DFT results

With DFT-LDA, we obtain for substitutional Pt on the Ta site in Ba2LaO6Ta (space group R-3) (site fraction 1/4) (remark: doubtful: it includes the strain energy of another functional's geometry) a substitution energy of 8.93 eV.
With HSE06 hybrid DFT, we obtain for Zn substituting for Ge in hexagonal Mn3Ge (space group P63/mmc) (1 in 6) a substitution energy of 0.09 eV.